DFT results

Compound, Space group, Case, Theory, Remark, Result
InAu₆Sb, Pmm2, -, MS0, "doubtful: the k-mesh, or the interpolation on it, may be too coarse", density of electronic states g(E) within roughly 0.2 eV on either side of the Fermi level 0.298 states/eV per atom
Sn₂Zn₂Sr₃, Immm, "+3% biaxial strain in the (001) plane, other dimensions held", BEEF-vdW, -, density of electronic states g(E) within roughly 0.2 eV on either side of the Fermi level 0.443 states/eV per atom; strain energy 12.33 meV atom⁻¹; average in-plane stress (σ_xx + σ_yy)/2 (tensile > 0) 2.008 GPa
infinite-layer NiYO₂, -, -, DFT-r2SCAN, -, density of electronic states g(E) within roughly 0.2 eV on either side of the Fermi level 0.138 states/eV per atom; spin polarization near the Fermi level 40.68 %
HfAg5, P4/mmm, -, DFT-r2SCAN, -, density of electronic states g(E) within roughly 0.2 eV on either side of the Fermi level 0.524 states/eV per atom
D03 AlCu₃, -, +0.5% uniaxial strain along [111], DFT (LDA), -, density of electronic states g(E) within roughly 0.2 eV on either side of the Fermi level 0.258 states/eV per atom; average band velocity magnitude at E_F 11.99 10⁵ m/s; strain energy 0.224 meV atom⁻¹; axial stress under uniaxial loading (tensile positive) 1.478 GPa
U2Ta, I4/mmm, -, optPBE-vdW, -, density of electronic states g(E) within roughly 0.2 eV on either side of the Fermi level 2.385 states/eV per atom; average band velocity magnitude at E_F 1.997 10⁵ m/s
dihafnium silicide, I4/mcm, -3% uniaxial strain along [100], DFT-PBEsol, -, density of electronic states g(E) within roughly 0.2 eV on either side of the Fermi level 0.425 states/eV per atom; strain energy 12.02 meV atom⁻¹; axial stress under uniaxial loading (tensile positive) -6.954 GPa
GaNb₄C₂Sb, P-6m2, at 3 GPa, DFT-r2SCAN, -, density of electronic states g(E) within roughly 0.2 eV on either side of the Fermi level 0.354 states/eV per atom
anti-CdI2-type dititanium oxide, -, -2% uniaxial strain along [1-100], DFT-r2SCAN, -, density of electronic states g(E) within roughly 0.2 eV on either side of the Fermi level 0.330 states/eV per atom; average band velocity magnitude at E_F 4.145 10⁵ m/s; strain energy 4.774 meV atom⁻¹; axial stress under uniaxial loading (tensile positive) -5.949 GPa
TaBiSe₄, C2/m, on the lattice of BiTaS4, r²SCAN+D3(BJ), -, density of electronic states g(E) within roughly 0.2 eV on either side of the Fermi level 0.167 states/eV per atom
AlZr₄SiC₂, P-6m2, on the lattice of Zr4GaSiC2, DFT-PBEsol, -, density of electronic states g(E) within roughly 0.2 eV on either side of the Fermi level 0.371 states/eV per atom
ZrNi2Ge, P63/mmc, +1.6% biaxial strain in the (0001) plane, DFT-PBEsol, -, density of electronic states g(E) within roughly 0.2 eV on either side of the Fermi level 0.662 states/eV per atom; strain energy 7.717 meV atom⁻¹; average in-plane stress (σ_xx + σ_yy)/2 (tensile > 0) 5.553 GPa
Cr4AlGa, Cmmm, -, DFT-r2SCAN, -, density of electronic states g(E) within roughly 0.2 eV on either side of the Fermi level 0.761 states/eV per atom
Ru₄WV₅, P4/mmm, -, r²SCAN+rVV10, -, density of electronic states g(E) within roughly 0.2 eV on either side of the Fermi level 1.146 states/eV per atom
titanium diselenide, P6₃mc, at 4 GPa, rev-vdW-DF2, -, density of electronic states g(E) within roughly 0.2 eV on either side of the Fermi level 0.354 states/eV per atom; ΔH relative to R-3m -59.10 meV atom⁻¹
CuNiY, Pmma, -1% biaxial strain in the (100) plane, SCAN+rVV10, -, density of electronic states g(E) within roughly 0.2 eV on either side of the Fermi level 0.641 states/eV per atom
GaCoGe, P4/nmm, "+2.4% biaxial strain in the (001) plane, other dimensions held", rMS-RPBEl, -, density of electronic states g(E) within roughly 0.2 eV on either side of the Fermi level 0.338 states/eV per atom; spin polarization near the Fermi level 14.06 %; largest single-site spin moment (m_max) 0.680 Bohr magnetons
Cu2S3, R-3m, -, DFT-r2SCAN, -, density of electronic states g(E) within roughly 0.2 eV on either side of the Fermi level 0.580 states/eV per atom
Ni7Pd2, P-62m, -, DFT-r2SCAN, -, density of electronic states g(E) within roughly 0.2 eV on either side of the Fermi level 1.258 states/eV per atom; spin polarization near the Fermi level -78.51 %; largest single-site spin moment (m_max) 0.874 Bohr magnetons
NiRhV₂, P4/mmm, -, HISS, -, density of electronic states g(E) within roughly 0.2 eV on either side of the Fermi level 0.648 states/eV per atom; average band velocity magnitude at E_F 5.124 10⁵ m/s
pentacopper silicide, Amm2, -, DFT-r2SCAN, -, density of electronic states g(E) within roughly 0.2 eV on either side of the Fermi level 0.250 states/eV per atom
BiSc₂Se, Pmmn, -, optB86b-vdW, -, density of electronic states g(E) within roughly 0.2 eV on either side of the Fermi level 0.497 states/eV per atom
ZrY₃As₄, Cmmm, -, rev-vdW-DF2, -, density of electronic states g(E) within roughly 0.2 eV on either side of the Fermi level 0.249 states/eV per atom
V3Pd2Pt, P4/mmm, -, DFT-PBEsol, -, density of electronic states g(E) within roughly 0.2 eV on either side of the Fermi level 0.850 states/eV per atom; isotropic shear modulus μ (Hill approximation) 123.1 GPa; aggregate Young's modulus Y (VRH) 314.8 GPa; elastic stiffness constant C11 486.8 GPa; elastic stiffness constant C12 64.06 GPa; elastic stiffness constant C13 163.9 GPa